Simulation summary

At the DFT (r2SCAN) level, Cs₂CaI₂Cl₂ [#139] shows a V/N of 47 Å³ per atom.

At the DFT (r2SCAN) level, a La_Hf center (13-fold site) in Hf₅Te₄ [#87] (10% La-doped) shows a unit cell dimension a of 10.89 Å, a cell parameter along the c axis of 3.903 Å, an average of the 13 shortest interatomic distances from the doping site of 3.414 Å and a lattice volume change on a per-atom basis of 6.280 %.

At the r2SCAN+rVV10 level, a Ti_Ru center in B20 RuGe (1 in every 16 substituted) shows a substitution energy of -0.7 eV.

According to HSE12s, Sc₂W₂C₃ [#2] has a density of states N(E) averaged over approximately E_F ± 0.4 eV of 0.265 states/eV per atom.

According to DFT-PBEsol, a Fe_Ni center (site 3 of 4) in Sc₂Ni₉Ga [#123] (1 in every 36 substituted) has a substitution energy of 0.8 eV.

According to HSE12s, Zr₃TiTa₆Si₈ [#1] has a V/N of 16 Å³ per atom.

At the DFT (r2SCAN) level, a (010)-oriented LaYIrGa surface [#38] (10.4 Å thick film) shows a workfunction of 2.9 eV.

At the DFT (r2SCAN) level, the (100) surface of SrNi2Ga2 [P4/nmm] (6.3 Å film) shows a density of states N(E) averaged over approximately E_F ± 0.2 eV of 0.492 states/eV per atom.

At the DFT (r2SCAN) level, Rb₂VCl₅Br [#107] shows a unit cell dimension a of 7.075 Å and a cell parameter along the c axis of 10.12 Å.

According to hybrid DFT (HSE06), a (001)-oriented CsO₄Br surface [#141] (7.4 Å thick film) has a theoretical band-gap energy of 6.0 eV.

At the DFT (LDA) level, a v_Si× center (site 5 of 5) in Sn₃Ge₄Si₅ [#6] (24 atoms per supercell, pure elements as reference) (remark: doubtful: it includes the strain energy of another functional's geometry) shows a formation enthalpy of 1.9 eV.

According to hybrid DFT (HSE06), Sc4AsTe4 [I4/m] has a density of states N(E) averaged over approximately E_F ± 0.4 eV of 0.326 states/eV per atom.